According to r2SCAN+rVV10, Sc$_{4}$AsTe$_{4}$ in C2/m has a number of 5s electrons per tellurium atom in filled states of 1.8, a Te 5s-band center vs. E$_{F}$ (occupied states) of -11.76 eV, a number of 5p electrons per tellurium atom in filled states of 4.6 and a Te 5p-band center vs. E$_{F}$ (occupied states) of -3.36 eV.
At the r2SCAN+rVV10 level, Cu$_{2}$RbCs$_{3}$P$_{2}$ in Pm shows a number of 3p electrons per phosphorus atom in filled states of 4.7 and a normalized first moment of the occupied P 3p projected density of states about the VBM of -1.79 eV.
According to r2SCAN, AlZn$_{3}$Hf$_{2}$ in Fmmm has a number of 5d electrons per hafnium atom in filled states of 3.6, a Hf 5d-band center vs. E$_{F}$ (occupied states) of -2.04 eV, a number of 3d electrons per zinc atom in filled states of 9.9, a Zn 3d-band center vs. E$_{F}$ (occupied states) of -7.41 eV, a number of 3p electrons per aluminum atom in filled states of 3.0 and an Al 3p-band center vs. E$_{F}$ (occupied states) of -2.98 eV.
At the r2SCAN+rVV10 level, C$_{12}$H$_{11}$N$_{5}$O$_{2}$S in P-1 shows a number of 2p electrons per nitrogen atom in filled states of 3.1, a normalized first moment of the occupied N 2p projected density of states about the VBM of -5.64 eV, a number of 3p electrons per sulfur atom in filled states of 4.3 and a normalized first moment of the occupied S 3p projected density of states about the VBM of -1.87 eV.
According to r2SCAN, SrRh2Si in Pmmn has a number of 4d electrons per rhodium atom in filled states of 8.6, a Rh 4d-band center vs. E$_{F}$ (occupied states) of -2.18 eV, a number of 3p electrons per silicon atom in filled states of 2.8 and a Si 3p-band center vs. E$_{F}$ (occupied states) of -3.57 eV.
At the r2SCAN level, Ni$_{6}$ZrSc$_{5}$ in Cmmm shows a number of 3d electrons per scandium atom in filled states of 1.9, a Sc 3d-band center vs. E$_{F}$ (occupied states) of -2.24 eV, a number of 4d electrons per zirconium atom in filled states of 3.3, a Zr 4d-band center vs. E$_{F}$ (occupied states) of -2.62 eV, a number of 3d electrons per nickel atom in filled states of 8.9 and a Ni 3d-band center vs. E$_{F}$ (occupied states) of -2.15 eV.
According to r2SCAN, Rh$_{6}$ScAs$_{4}$ in P-6m2 has a number of 3d electrons per scandium atom in filled states of 1.7, a Sc 3d-band center vs. E$_{F}$ (occupied states) of -2.72 eV, a number of 4d electrons per rhodium atom in filled states of 8.3, a Rh 4d-band center vs. E$_{F}$ (occupied states) of -3.02 eV, a number of 4s electrons per arsenic atom in filled states of 1.6 and an As 4s-band center vs. E$_{F}$ (occupied states) of -12.64 eV.
According to r2SCAN, Y3Co2Al5 in P4/mbm has a number of 4d electrons per yttrium atom in filled states of 2.2, an Y 4d-band center vs. E$_{F}$ (occupied states) of -2.15 eV, a number of 3d electrons per cobalt atom in filled states of 8.0, a Co 3d-band center vs. E$_{F}$ (occupied states) of -1.50 eV, a number of 3p electrons per aluminum atom in filled states of 2.3 and an Al 3p-band center vs. E$_{F}$ (occupied states) of -2.74 eV.